orthorhombic Tc2Fe3Ga3(0 0 1) slab in Immm by DFT-r2SCAN => surface energy per unit area 1.41 J/m^2
tetragonal TaCo2Al5(0 0 1) slab in I4/mmm, treated as non-magnetic by DFT-r2SCAN => surface energy per unit area 2.17 J/m^2